DFT results

1. boundary diffusion of Cr in hcp Ru along the (10-12)[1-210] symmetric tilt boundary: PBEsol (remark: the same calculation in r2SCAN missed its lab check) Cr_Ru–V_Ru pair migration barrier along [1-210] 2.81 eV, Cr_Ru–V_Ru pair migration barrier along [10-1-1] 2.64 eV, E_m(Cr_i) along [1-210], interstitial or interstitialcy 0.58 eV